optB88-vdW//rev-vdW-DF2 predicts that the reaction Ir(cod)(Cp)* → Ir(cod)* + (Cp)* on Ir(211) precovered with 7.7 O per nm² (1.82 nm² cell, cod: 1,5-cyclooctadiene) (remark: the same calculation in rev-vdW-DF2 missed its lab check on clean surfaces' barriers; the clean surface's value is doubtful; the clean surface was searched harder than the layer; DFT didn't follow the whole path; it binds differently on the clean surface) has a transition-state energy relative to that on the clean surface, both referenced to the gas phase of 1.33 eV.
HSE06 hybrid DFT gives the N_O-V_Al associate in theta-aluminium oxide (space group C2/m, #12) (charge -1, spin 1/2, on the Al site with 4 O at a mean 1.77 Å and the O site with 3 Al at a mean 1.79 Å, about C1 symmetry, nucleus: O with 4 Al at 1.90 to 1.95 Å, 2.59 Å from the atom with the most spin) (remark: this charge is never the stable one) a p-orbital spin population in the atom's PAW sphere of 0.014 electrons.